{"formula": "monoclinic ZnCd3Te2Se2", "sg": "Pm", "case": "(001) in-plane biaxial strain of -2.25%, no out-of-plane cell relaxation", "xc": "GGA-PBEsol", "mean distance to the nearest neighbour [Å]": 2.549, "shortest distance from Se to its first shell of neighbours [Å]": 2.411, "longest distance from Se to its first shell of neighbours [Å]": 2.620}
{"formula": "monoclinic TiWO4", "sg": "P21/c", "case": "+2% strain along [100], no Poisson relaxation", "xc": "GGA-PBE", "mean distance to the nearest neighbour [Å]": 2.001, "shortest distance from Ti to its first shell of neighbours [Å]": 2.026, "longest distance from Ti to its first shell of neighbours [Å]": 2.065}
{"formula": "ottemannite Sn2S3", "sg": "Pnma", "case": "+2.25% shear strain between [010] and [001]", "xc": "rev-vdW-DF2", "mean distance to the nearest neighbour [Å]": 2.584, "shortest distance from S to its first shell of neighbours [Å]": 2.524, "longest distance from S to its first shell of neighbours [Å]": 2.795}
{"formula": "tetragonal GaN5O14", "sg": "I-4", "case": "(001) in-plane biaxial strain of +4.5%, no out-of-plane cell relaxation", "xc": "r2SCAN+D3(BJ)", "mean distance to the nearest neighbour [Å]": 1.267, "shortest distance from Ga to its first shell of neighbours [Å]": 1.880, "longest distance from Ga to its first shell of neighbours [Å]": 1.880}
{"formula": "rhombohedral AlAuSeTe", "sg": "R3m", "case": "same cell size and shape as AuGaSeTe", "xc": "GGA-PBEsol", "mean distance to the nearest neighbour [Å]": 2.479, "mean distance from the Al site to its first shell of neighbours [Å]": 2.347}
{"formula": "tetragonal Ru2Si3", "sg": "P-4c2", "case": "+1.5% biaxial strain in the (001) plane, other dimensions held", "xc": "GGA-PBEsol", "mean distance to the nearest neighbour [Å]": 2.344, "shortest distance from Si to its first shell of neighbours [Å]": 2.320, "longest distance from Si to its first shell of neighbours [Å]": 2.445}
{"formula": "ScAl5N6", "sg": "C2/m", "case": "+2% uniaxial strain along [010], other dimensions held", "xc": "GGA-PBEsol", "mean distance to the nearest neighbour [Å]": 2.015, "shortest distance from Sc to its first shell of neighbours [Å]": 2.152, "longest distance from Sc to its first shell of neighbours [Å]": 2.161}
{"formula": "cubic NaBr", "sg": "Fm-3m", "case": "same cell size and shape as NaCl", "xc": "r²SCAN", "mean distance to the nearest neighbour [Å]": 2.793, "mean distance from the Br site to its 6 nearest neighbours [Å]": 2.793}
{"formula": "tetragonal CdNiMn2", "sg": "P4/mmm", "case": "same cell size and shape as Mn2NiAg", "xc": "GGA-PBE", "mean distance to the nearest neighbour [Å]": 2.599, "mean distance from the Cd site to its 12 nearest neighbours [Å]": 2.878}
{"formula": "rhombohedral Sn2Ag3Li3", "sg": "R3m", "case": "+1% strain along [1-100], no Poisson relaxation", "xc": "r²SCAN", "mean distance to the nearest neighbour [Å]": 2.824, "shortest distance from Sn to its first shell of neighbours [Å]": 2.804, "longest distance from Sn to its first shell of neighbours [Å]": 3.313}
{"formula": "GdH3O3", "sg": "P63/m", "case": "+1% biaxial strain in the (0001) plane, other dimensions held", "xc": "GGA-PBE", "mean distance to the nearest neighbour [Å]": 1.187, "shortest distance from Gd to its first shell of neighbours [Å]": 2.468, "longest distance from Gd to its first shell of neighbours [Å]": 2.820}
{"formula": "orthorhombic SiAl", "sg": "Cmmm", "case": "same cell size and shape as GeAl", "xc": "GGA-PBEsol", "mean distance to the nearest neighbour [Å]": 2.820, "mean distance from the Si site to its 10 nearest neighbours [Å]": 2.853}
{"formula": "trigonal Sn3TiS8", "sg": "P-3m1", "case": "same cell size and shape as TiSn3Se8", "xc": "PBE+D3(BJ)", "mean distance to the nearest neighbour [Å]": 2.589, "mean distance from the S site to its 3 nearest neighbours [Å]": 2.589}
{"formula": "monoclinic Sn4CuAu3", "sg": "C2/m", "case": "(001) in-plane biaxial strain of -3%, no out-of-plane cell relaxation", "xc": "GGA-PBE", "mean distance to the nearest neighbour [Å]": 2.700, "shortest distance from Cu to its first shell of neighbours [Å]": 2.594, "longest distance from Cu to its first shell of neighbours [Å]": 2.845}
{"formula": "RuPtNi2Ge4", "sg": "Pm", "case": "+2.4% biaxial strain in the (001) plane, other dimensions held", "xc": "GGA-PBEsol", "mean distance to the nearest neighbour [Å]": 2.432, "shortest distance from Ni to its first shell of neighbours [Å]": 2.414, "longest distance from Ni to its first shell of neighbours [Å]": 3.028}
{"formula": "GeBiSbTe4", "case": "sheet, +4% uniaxial strain in its plane, at right angles to a shortest lattice vector, other dimensions held", "xc": "GGA-PBE", "mean distance to the nearest neighbour [Å]": 3.025, "height between the outermost atoms [Å]": 10.79, "shortest distance from Te to its first shell of neighbours [Å]": 2.998, "longest distance from Te to its first shell of neighbours [Å]": 3.281}
{"formula": "WMoTe4", "case": "sheet", "xc": "GGA-PBEsol", "mean distance to the nearest neighbour [Å]": 2.702, "height between the outermost atoms [Å]": 3.612, "lattice constant a [Å]": 3.487, "lattice constant b [Å]": 6.039, "mean distance from the Te site to its 3 nearest neighbours [Å]": 2.704}
{"formula": "cubic AlFe3C", "sg": "Pm-3m", "case": "same cell size and shape as Ti3AlC", "xc": "GGA-PBE", "mean distance to the nearest neighbour [Å]": 2.263, "mean distance from the Fe site to its 2 nearest neighbours [Å]": 2.090}
{"formula": "tetragonal InAgCs2Br6", "sg": "P4/mmm", "case": "same cell size and shape as Cs2AgBiBr6", "xc": "GGA-PBEsol", "mean distance to the nearest neighbour [Å]": 2.949, "mean distance from the In site to its 6 nearest neighbours [Å]": 2.750}
{"formula": "tetragonal ThSbS", "sg": "P4/nmm", "case": "same cell size and shape as ThSbSe", "xc": "r²SCAN", "mean distance to the nearest neighbour [Å]": 2.954, "mean distance from the S site to its 5 nearest neighbours [Å]": 3.070}
{"formula": "Sb2SeTe2", "case": "sheet, +0.75% biaxial strain in its plane", "xc": "GGA-PBEsol", "mean distance to the nearest neighbour [Å]": 2.943, "height between the outermost atoms [Å]": 7.169, "shortest distance from Se to its first shell of neighbours [Å]": 2.809, "longest distance from Se to its first shell of neighbours [Å]": 2.809}
{"formula": "Mo5As4", "sg": "I4/m", "case": "+3.38% shear strain between [100] and [001]", "xc": "GGA-PBEsol", "mean distance to the nearest neighbour [Å]": 2.508, "shortest distance from Mo to its first shell of neighbours [Å]": 2.477, "longest distance from Mo to its first shell of neighbours [Å]": 2.802}
{"formula": "orthorhombic Zn2CdPtSc2", "sg": "Amm2", "case": "+2.4% shear deformation between [100] and [010]", "xc": "GGA-PBEsol", "mean distance to the nearest neighbour [Å]": 2.676, "shortest distance from Zn to its first shell of neighbours [Å]": 2.556, "longest distance from Zn to its first shell of neighbours [Å]": 3.174}
{"formula": "trigonal Al2Cr3Ti3C4", "sg": "P3m1", "case": "same cell size and shape as Ti3Nb3Al2C4", "xc": "GGA-PBE", "mean distance to the nearest neighbour [Å]": 2.237, "mean distance from the Cr site to its first shell of neighbours [Å]": 2.086}